DFT results

Formula; Symmetry; System; Functional; Remark; Phonon frequency f_50 at 50% of the accumulated κ_ph [THz]; Phonon mean free path Λ corresponding to a normalized cumulative thermal conductivity of 50% [nm]
zincblende gallium antimonide; #216; Mn(Ga) center, 300 K, defect conc. 1E20/cm3, q = -1, 5 unpaired e⁻, relaxation-time approx., excl. free-carrier scattering; r²SCAN + T-matrix and Boltzmann transport; "this method missed its lab check on dopants that give free carriers; the defect's scattering is probably a little low; leaves out scattering by the defect's spin or reorientation"; 1.1; 390
4H-silicon carbide; -; H(C) center, 4H polytype, quasi-cubic (k) C site, q = -1, H displaced off the site, no free-carrier scattering, 1×10²⁰ cm⁻³, 300 K, RTA; r²SCAN + T-matrix and Boltzmann transport; "this method missed its lab check on dopants that give free carriers; the defect's scattering is probably a little low; rough, as a distortion around the defect is nearly unstable"; 5.2; 74